DFT results

With SCAN, we obtain for a neutral Cu vacancy (site 2 of 2) in AuCu6Ga in P-6m2 (24-atom cell, from the pure elements) (remark: doubtful: it includes the strain energy of another functional's geometry) a defect formation enthalpy ΔH<sub>f</sub> of 0.9 eV.
With DFT (PBEsol), we obtain for Pt substituting for Cu in AgCu2PS4 in Pmn21 (1 in 8) a total spin moment m<sub>s</sub> of the cell of 0.901 μB and a largest atomic spin magnetic moment of 0.244 μB.
With DFT (PBEsol), we obtain for a neutral Au antisite on the La site in La<sub>2</sub>Pd<sub>3</sub>AuGa<sub>4</sub> in P-4m2, tetragonal (30-atom simulation cell, with respect to the elemental phases) a defect formation enthalpy ΔH<sub>f</sub> of 3.2 eV.
With DFT (PBEsol), we obtain for a Mo atom occupying a Cd lattice site in chalcopyrite cadmium tin diarsenide (substituted fraction x = 1/8) a substitution energy E<sub>sub</sub> of 2.0 eV.